First-principles data

When a (100) slab of In2PbSe [I-42d, No. 122] is calculated with r2SCAN+rVV10 (remark: perhaps lowered by a distortion), the surface energy γ is 0.45 J m⁻².
We ran Eliashberg theory (on r2SCAN's linear response, with PBEsol's spin-orbit correction) on Hf2CS MAX phase [P63/mmc, No. 194] and found that its electronic heat capacity coefficient calculated with r2SCAN, after any correction for spin-orbit interaction is 1.55 mJ/(mol K²), its anisotropic Eliashberg Tc (r2SCAN, with any spin-orbit correction) is 0.0 K, its EPC constant λ (r2SCAN, SOC-corrected where applicable) is 0.16, its r2SCAN superconducting transition temperature from isotropic Eliashberg theory including any spin-orbit correction is 0.0 K, its twice the first moment of the Eliashberg function α²F(ω) is 227 meV² and its α²F-weighted log-average phonon energy from r2SCAN, including any correction for SOC is 25.2 meV.
When Cu2NiSiO5 [P1] is calculated with r2SCAN+U, the largest atom-resolved magnetic moment is 1.69 μB and the magnetic polarization J is 0.23 T.
We ran r2SCAN+rVV10 on a (130) slab of BaSrZnP2 [Cmc21, No. 36] and found that its surface energy γ is 0.79 J m⁻².
When Sr2TeCl2 [P-3m1, No. 164] is calculated with r2SCAN+rVV10, the average volume per atom is 31.6 Å³ per atom.
We ran HSE on monoclinic strontium chromate and found that its computed direct band gap is 4.31 eV.
When La2SmSi2 [P4/mbm, No. 127] is calculated with r2SCAN+rVV10 (remark: 4f moments left out; the magnetic order is undecided), the largest atom-resolved magnetic moment is 0.13 μB, the magnetic polarization J is 0.06 T and the absolute spin polarisation at the Fermi level is 22 %.
When La6Ir2Pt [P-31m, No. 162] is calculated with r²SCAN, the computed band-gap energy is 0.00 eV.
We ran r²SCAN on a (041) slab of Hf2ZnC [Cmcm, No. 63] and found that its surface energy γ is 2.09 J m⁻².
We ran r2SCAN+U on SrFeTeO6 [C2, No. 5] and found that its mass per unit volume is 4.93 g cm⁻³ and its E_compound − E_competing phases is 17 meV/atom.
We ran HSE on AgCuCdSiTe4 [I-4] and found that its computed direct band gap is 1.12 eV.
We ran r²SCAN on Nb2AuAl3 [P4/mmm, No. 123] and found that its median-to-maximum ratio of the plasma frequencies along the three principal axes is 0.87, its flat-surface absorptance averaged over the solar spectrum is 37 %, its luminous transmittance in daylight (10 nm film) is 22 %, its plasmonic quality factor −ε1/ε2 at 633 nm is 0.13, its reflectivity R(λ = 633 nm) is 58 % and its reflectance difference between polarizations at 633 nm is 4 points.
When calcium indate [Pnma, No. 62] is calculated with r2SCANh, the high-frequency relative permittivity is 3.96, the lowest optical phonon frequency ω_opt(Γ) is 65 cm^-1 and the frequency of the highest optical mode at the Γ point (LO–TO splitting included) is 674 cm^-1.
When MgMn2Rh2O8 [Imm2] (start: r²SCAN) is calculated with DFT (r2SCAN), the r²SCAN bandgap before the G₀W₀ correction is 1.04 eV.
When Mg2ZnBN3 [P63/mmc, No. 194] is calculated with DD-r2SCANH with spin-orbit coupling, the computed band-gap energy is 2.81 eV.
We ran r2SCAN with the coupling to phonons on Ti2TcAl [Fm-3m] and found that its electronic heat capacity coefficient calculated with r2SCAN, after any correction for spin-orbit interaction is 4.06 mJ/(mol K²).
When Cu3SI2 [Imm2, No. 44] is calculated with r²SCAN, the mass per unit volume is 5.59 g cm⁻³, the E_compound − E_competing phases is 18 meV/atom, the energy of cohesion is 3.09 eV atom⁻¹ and the total density of states (TDOS) at EF is 0.62 per eV per atom.
We ran r2SCAN+U on KMn3O6 [Cm, No. 8] (temperature: 300) and found that its relative weight of four-phonon processes in the scattering of heat-conducting phonons at 300 K (r2SCAN+U Boltzmann transport) is 8.2 % and its r2SCAN+U BTE phonon MFP at 50% thermal conductivity accumulation at 300 K is 16.8 nm.
When ZrSnO4 [Cmmm, No. 65] is calculated with r²SCAN, the phononic thermal conductivity κph parallel to the crystallographic a axis at 300 K from the BTE at the r2SCAN level is 24.23 W m⁻¹ K⁻¹, the BTE-calculated b-direction phonon thermal conductivity κph at 300 K in r2SCAN is 25.89 W m⁻¹ K⁻¹, the lattice contribution to the c-axis thermal conductivity at 300 K from Boltzmann transport theory at the r2SCAN level is 39.19 W m⁻¹ K⁻¹, the phonon MFP at 50% of cumulative κL at 300 K from the Boltzmann transport equation with r2SCAN is 63.1 nm, the mean κ_lat at 300 K with no phonon–isotope scattering (r2SCAN phonon BTE) is 30.62 W m⁻¹ K⁻¹ and the Γ_4ph/Γ_total of heat-carrying phonons at 300 K (r2SCAN, BTE) is 3.7 %.
When Fe4Zn [I4/m, No. 87] is calculated with r²SCAN, the average volume per atom is 12.1 Å³ per atom.
When Hf4N3 [R-3m, No. 166] is calculated with the Boltzmann equation for a metal (on r2SCAN's electron-phonon coupling, with PBEsol's spin-orbit correction), the r2SCAN electron mean free path at 300 K, including any spin-orbit correction is 4.6 nm, the electron-phonon resistivity ρe-ph at T = 300 K is 35.96 micro-ohm cm, the electrical resistivity of a square nanowire 8 nm wide at 300 K (r2SCAN, with any SOC correction) is 44.5 micro-ohm cm, the electron transport relaxation time τtr at 300 K (Drude model, r2SCAN, incl. any SOC correction) is 7.8 fs, the r2SCAN electrical resistivity anisotropy ratio (max/min, including any SOC correction) is 1.48 and the r2SCAN electron-phonon resistivity at 300 K in the lowest-resistivity direction, including any SOC correction is 28.18 micro-ohm cm.
We ran r²SCAN on Ta3AlB8 [P6/mmm, No. 191] and found that its modulus of rigidity is 166 GPa and its E is 411 GPa.
When Mg2NiZn3 [R-3m, No. 166] is calculated with r²SCAN, the square root of the Fermi-surface average of v_F² is 7.92 10⁵ m/s, the ωp,a is 5.85 eV, the plasma frequency along the b axis is 5.85 eV and the c-axis plasma frequency is 5.33 eV.
When YBi3S6 [P21/m, No. 11] is calculated with r2SCAN+rVV10, the average volume per atom is 25.1 Å³ per atom.